* Si dangling bond (backed by three Si) with Al in place of the Si near the interface of SiO2 on Si0.75Ge0.25(001) strained to Si, depth in Si$_{0.75}$Ge$_{0.25}$ = 0.8 Å, relative to interface 2: TASK (remark: one site in one model; shallow levels aren't counted) charge state stable throughout the band gap of Si$_{0.75}$Ge$_{0.25}$ 0.00 e
* S on Si's site with added H near the interface of pseudomorphic Si0.75Ge0.25 on Si(001), depth in Si$_{0.75}$Ge$_{0.25}$ = 3.3 Å, relative to interface 1: HISS (remark: one site in one model; shallow levels aren't counted) charge state stable throughout the band gap of Si$_{0.75}$Ge$_{0.25}$ 1 e